Simulation summary

We ran PBEsol on AgSc$_{7}$Hf$_{16}$N$_{16}$ (Fmmm) and found that its net magnetic moment is 0.00 μB per atom. When In4Sb3N (P-43m) is calculated with r²SCAN, the net magnetic moment is 0.00 μB per atom. We ran HSE06 on farringtonite Mg3(PO4)2 (P21/c) and found that its net magnetic moment is 0.00 μB per atom. We ran r2SCAN+U on CrSnAsO$_{6}$ (P312) and found that its net magnetic moment is 0.00 μB per atom. We ran r²SCAN on Ta$_{2}$V$_{3}$Mn (P6$_{3}$/mmc) and found that its net magnetic moment is 0.00 μB per atom. When L12 Ni$_{3}$In is calculated with PBEsol, the net magnetic moment is 0.17 μB per atom. We ran r²SCAN on Hf$_{9}$W$_{4}$Ni (P6$_{3}$/mmc) and found that its net magnetic moment is 0.00 μB per atom. When Cs$_{3}$Mo$_{15}$Te$_{17}$ (P6$_{3}$/m) is calculated with r²SCAN, the net magnetic moment is 0.00 μB per atom. When Na$_{2}$CrO$_{4}$ (Cmcm) is calculated with r2SCAN+U, the net magnetic moment is 0.00 μB per atom. When Fe$_{2}$TiO$_{5}$ (C2/c) is calculated with r²SCAN, the net magnetic moment is 0.00 μB per atom. When Al7C3N3 (P63mc) is calculated with PBEsol, the net magnetic moment is 0.00 μB per atom. When Sc$_{3}$SnN$_{2}$ (P6$_{3}$/mmc) is calculated with r2SCAN+rVV10, the net magnetic moment is 0.00 μB per atom.